First-principles data

Task: estimate the PET-OMat-S (machine-learned potential) result for RbNa2TaSe4 (I-42m).
Answer: G_VRH 6.08 GPa, Young's modulus E in the Hill approximation 16.25 GPa, C11 34.93 GPa, C12 13.42 GPa, C13 10.52 GPa and C33 18.53 GPa

Q: What does PET-OMat-S (machine-learned potential) give for Ge4 Mn1 Ni3 Y2 (No. 21)?
A: The G_VRH is 52.63 GPa, the Young's modulus E in the Hill approximation is 135.2 GPa, the ω_max(Γ) of the simulation cell is 306.1 cm-1, the YMn2Ge2–YNi2Ge2 mixing energy (I4/mmm endmembers as reference) is 13.88 meV per atom, the polycrystalline Poisson's ratio ν (Hill average) is 0.285 and the polycrystalline P-wave velocity is 4.948 km s⁻¹.

Q: What does MACE-MPA-0 (machine-learned potential) give for Lu2Sc3In2N7 (R3m)?
A: The G_VRH is 124.6 GPa, the Young's modulus E in the Hill approximation is 304.3 GPa, the C11 is 390.3 GPa, the C12 is 109.6 GPa, the C13 is 84.42 GPa and the C33 is 314.6 GPa.

Task: estimate the PET-OMat-S (machine-learned potential) result for As3 Be4 Na1 (No. 166).
Answer: G_VRH 39.05 GPa, Young's modulus E in the Hill approximation 95.32 GPa, C11 145.3 GPa, C12 29.92 GPa, C13 22.96 GPa and C33 86.30 GPa